Simulation summary

[PET-MAD-S 1.6 (machine-learned potential)] Pt2YSc (Amm2): bulk modulus = 111 GPa
[HSE06] SnGaPd (F-43m): bulk modulus = 91 GPa
[PET-OMAD-S (machine-learned potential)] Ir2Ni (Immm): bulk modulus = 339 GPa
[optB88-vdW] lithium tetrabromozincate (Li2ZnBr4) (I-4): bulk modulus = 18 GPa